Calculated properties

compound, symmetry, case, functional, remark, result
InP, -, Sn-vacancy pair (Sn_In–v_In), r²SCAN, Sn_In–v_In can rearrange into a lower defect, transition level ε(−1/−2) measured from the VBM 0.48 eV
orthorhombic LaNiB₃O₇(110) surface, No. 67, "terminated by half a layer of BO, with O beneath, from the bulk band edges", HSE, -, ionization potential (IP) 8.17 eV